Computed values

Crystal  Space group  System  Theory  Remark  Result
alpha-quartz silicon dioxide  No. 154  B_{Si}–Zr_{Si} pair, charge 0, spin 1/2, about C1 symmetry, nucleus: Zr with 5 O at 1.91 to 2.84 Å, part of the defect, 2.06 Å from the atom with the most spin  r²SCAN on HSE06 geometries  the isotropic part lacks core polarization; in a test radical the isotropic part was over 25% off the all-electron value  axial ⁹¹Zr hyperfine coupling b (A∥ = a + 2b) -5.29 MHz
vapor-phase SiF₂ insertion into a bond of RhH(CO)₄ producing Rh(SiHF₂)(CO)₄  -  -  transition-state theory with Eckart tunneling on CCSD(T)//ωB97X-D3(BJ)  the same calculation in ωB97M-V missed its lab check on rates; may be far slower at low pressure; its basis overbinds saddles with such heavy atoms, so the barrier is probably too low  log10 of the rate constant in cm³ molecule⁻¹ s⁻¹ (100 °C, high-pressure limit) -28.4; log10 of the rate constant in cm³ molecule⁻¹ s⁻¹ (200 °C, high-pressure limit) -25.5; log10 of the rate constant in cm³ molecule⁻¹ s⁻¹ (300 °C, high-pressure limit) -23.6; log10 of the rate constant in cm³ molecule⁻¹ s⁻¹ (400 °C, high-pressure limit) -22.2
Zr at the (213̄1) twin boundary in hcp Ru  -  lowest-energy site, one solute atom per 0.93 nm²  r2SCAN  -  shortest Zr-Ru distance from the solute 2.54 Å; Bader charge of the Zr solute 1.63 e; Voronoi volume of the Zr solute 17.3 Å³
F-doped amorphous Ga-Zn-O (one F_O, Ga:Zn = 1:1)  -  where the host O had one 1.80 Å bond to Ga and two bonds to Zn of 1.85 and 1.96 Å  DD-PBE0  a learned potential made the glass; not checked against measurements; one site in one model; includes a lasting rearrangement of the glass  Fermi level, counted upwards from the conduction band minimum, at which the ion takes two electrons and parts into a neutral O vacancy and a distant ion (charge +1) -0.79 eV
A-lanthanum(III) oxide  -  Ge_{La}, charge -2, spin 1/2, about C1 symmetry, nucleus: La with 7 O at 2.34 to 2.81 Å, 3.89 Å from the atom with the most spin  PBEsol on HSE06 geometries  this charge is never the stable one  net spin on the atom (in its Voronoi cell) 0.007 electrons
hydroxylated monoclinic HfO2(001), with 7.6 bridging OH per nm², then modified (OH replaced by Cl: 0.9 per nm²)  -  recoil ejection of Cl from the surface, momentum imparted along the outward normal to the topmost atom, Cl, held to the surface by 2 Cl-Hf bonds, 1.06 nm² surface cell at 0 K  r²SCAN+rVV10 on r²SCAN geometries  not checked against measurements  frozen-atom removal energy (to take neutral Cl far away with every atom frozen) 5.48 eV
hexagonal molybdenum monocarbide (MoC)  No. 187  Cd_{C}  r2SCAN  -  Bader charge of Cd -0.12 e; magnetic moment of Cd 0.09 μB; relaxation volume 17.0 Å³; shortest Cd-Mo distance 2.41 Å; shortest Cd-C distance 2.80 Å
gas-phase formation of WO₂(NH₂)₂ and HCl from WO₂(NH₂)Cl and NH₃ by protonolysis  -  -  PW6B95-D3(BJ)//ωB97X-D3(BJ)  the same calculation in ωB97M-V missed its lab check on transition metals' reaction enthalpies  reaction enthalpy at 298 K 55.6 kJ/mol
the reaction CHN(CH)CH2CHN* → CHN(CH)CHCHN* + H* on Co/Si-terminated CoSi2(110)  -  -  RPBE//rev-vdW-DF2  -  activation barrier from the adsorbed reactant 0.82 eV
rutile titania  No. 136  Cr_{Ti}, charge +1, spin 1/2, about C1 symmetry, nucleus: O with 1 Cr at 1.84 Å and 2 Ti at 2.00 to 2.07 Å, 1.84 Å from the atom with the most spin  HSE06  -  isotropic ¹⁷O hyperfine coupling a 4.56 MHz; axial ¹⁷O hyperfine coupling b (A∥ = a + 2b) -8.65 MHz; quadrupole coupling eQVzz/h of ¹⁷O -3.29 MHz; field-gradient asymmetry η 0.23; net spin on the atom (in its Voronoi cell) -0.009 electrons; net s spin on the atom (in its PAW sphere) -0.001 electrons
C_O near the a-SiO₂/a-InGaZnO₄ interface  -  depth in a-InGaZnO₄ = 5.4 Å, relative to interface 1  HISS  one site in one model; shallow levels aren't counted; includes a wider rearrangement of the stack; a lower state of another sort isn't counted; its depth differs with its charge  stable charge with the Fermi level at the VBM of amorphous InGaZnO4 6 e; stable charge with the Fermi level at the CBM of amorphous InGaZnO4 2 e
Pd/Pt(100) (single adatom)  -  -  transition-state theory on RPBE with r²SCAN+rVV10's prefactor  the same calculation in r2SCAN+rVV10 missed its lab check on barriers  rate per path of hopping in the easiest direction (25 °C) 1.6 s⁻¹; rate per path of hopping in the easiest direction (100 °C) 460 s⁻¹; rate per path of hopping in the easiest direction (250 °C) 290000 s⁻¹; rate per path of hopping in the easiest direction (400 °C) 1e+07 s⁻¹
InGaZnO₄ (amorphous, quench rate = 3 K/ps)  -  In atom (bonded to 5 O; 3.72 Å from the defect) at an O vacancy (charge 0; the missing O was bonded to 1 In, 1 Ga and 1 Zn; nearest metals Zn at 1.5 Å, In at 1.6 Å, Ga at 2.6 Å, Ga at 3.3 Å and In at 3.7 Å)  LAK on r²SCAN geometries  such values missed their lab check, which had only other elements; a learned potential made the glass  quadrupole coupling C_Q of ¹¹⁵In 98 MHz
a-InGaZnO (In:Ga:Zn = 3:2:1)  -  O atom (of a hydroxyl; neighbours Zn at 2.00 Å (which has 4 O), In at 2.26 Å (5 O), In at 2.34 Å (6 O); H at 0.980 Å; 0.98 Å from the defect) at interstitial H (charge -1; as a hydroxyl; nearest metals In at 2.4 Å, Zn at 2.4 Å, In at 2.5 Å, Ga at 2.6 Å and In at 3.1 Å)  LAK on r²SCAN geometries  such values missed their lab check; a learned potential made the glass; metals trap two of the electrons, and in HSE06 such forms are almost never as stable as charge +1  quadrupole coupling C_Q of ¹⁷O -5.25 MHz; field-gradient asymmetry η 0.52
intermediate in the aqueous cleavage of the Si-Si bond of Si(SiH3)F2-SiH3 (a cluster model of silicon) by water  -  2 further explicit waters, in pure water, associative path; at this point: adduct  ωB97M-V/SMD//B3LYP-D4  -  Si-Si Wiberg bond order (bond to the leaving group) 0.92; intrinsic atomic orbital charge on the central Si 1.18 e; intrinsic atomic orbital charge on the leaving Si 0.30 e; Si-O Wiberg bond order (new bond) 0.64
wurtzite GaN  P63mc  Sc on Ga's site next to a vacancy of Ga, charge 0, spin 3/2, about Cs symmetry, nucleus: Ga with 4 N at 1.93 to 1.94 Å, 1.94 Å from the atom with the most spin, mean of 2 alike  PBEsol on HSE06 geometries  -  quadrupole coupling eQVzz/h of ⁶⁹Ga 6.38 MHz; net spin on the atom (in its Voronoi cell) 0.002 electrons
a-InGaZnO (In:Ga:Zn = 5:1:6)  -  Zn atom (bonded to 4 O; 3.82 Å from the defect) at an O vacancy holding one H (charge +1; as H on metal; the missing O was bonded to 2 In and 2 Zn; nearest metals Zn at 2.0 Å, In at 2.1 Å, In at 2.1 Å, Ga at 3.7 Å and Ga at 3.7 Å)  LAK on r²SCAN geometries  such values missed their lab check; a learned potential made the glass; includes a lasting rearrangement of the glass  quadrupole coupling C_Q of ⁶⁷Zn 19.2 MHz
amorphous Ta3N5  -  one H2 molecule, at one cell's lowest site, centred 2.43 Å from the nearest atom of the undisturbed glass, closest contact H to N 2.11 Å  r²SCAN on r²SCAN+rVV10 geometries  not checked against measurements; a learned potential made the glass; for the intact gas, which may also react with the glass  solution energy (from the free gas, negative if bound) 0.36 eV
HZO (HfZrO₄)  No. 4  Cd_{Hf}, ordered alloy, elemental reference states for all atomic chemical potentials  r²SCAN with HSE06 band edges  not checked against measurements  formation energy with Fermi level in mid gap 7.70 eV; most stable charge with Fermi level in mid gap -2 e
a single In adatom on Mg(0001)  -  -  transition-state theory on r²SCAN+rVV10  this method missed its lab check on barriers; only a scale, as the barrier is under 3 kT  rate per path of hopping in the easiest direction (25 °C) 3.9e+11 s⁻¹; rate per path of hopping in the easiest direction (100 °C) 4.5e+11 s⁻¹; rate per path of hopping in the easiest direction (250 °C) 5.2e+11 s⁻¹; rate per path of hopping in the easiest direction (400 °C) 5.7e+11 s⁻¹
Si0.5Ge0.5(100)-(2×1), with one H on each dimer atom  -  reaction Si-H* + SiH2(NEt2)2 → Si-SiH2(NEt2)* + HNEt2 (ligand exchange on a hydrogen-ended surface), 1.22 nm² cell  r²SCAN+rVV10  not checked against measurements; one random arrangement of the alloy  adsorption energy before reaction (negative if bound) -0.62 eV; reaction energy (from the separated reactants to the separated products) 0.06 eV
orthorhombic titanium monosilicide (TiSi)  No. 62  vacancy-mediated cobalt diffusion, substituting for Si, with an Si vacancy partner, cell setting b < c < a, rich conditions bounded by the elemental phases or by spontaneous vacancy formation, other compounds neglected  optB86b-vdW on r²SCAN geometries  the same calculation in r2SCAN missed its lab check; diffusion in real samples may be far faster  activation energy of diffusion with equilibrium vacancies (Ti-rich) 3.63 eV; activation energy of diffusion with equilibrium vacancies (Si-rich) 5.18 eV
hexagonal pentatitanium trisilicide (Ti₅Si₃)  No. 193  Rh_{Ti}, most favorable crystallographically distinct site  optB86b-vdW on r²SCAN geometries  not checked against measurements  solution energy (against bulk Rh and bulk Ti) 0.06 eV
α-calcium fluoride  -  Gaᵢ, lowest-energy structure on the migration pathway  HSE06  a rival form or path lies close; not checked against measurements  relaxation volume (charge +1, Fermi level at the valence band top) 21.5 Å³; relaxation volume (charge +1, Fermi level at the conduction band bottom) 33.7 Å³